Within GFN1-xTB (tight binding), Ag4IBr3 (space group Pm-3m, No. 221) is found to have an atomic volume of 26.1 Å³/atom. In2TeSe (space group P4/mmm, No. 123) was studied in DFT-LDA, where its atomic volume equals 26.4 Å³/atom.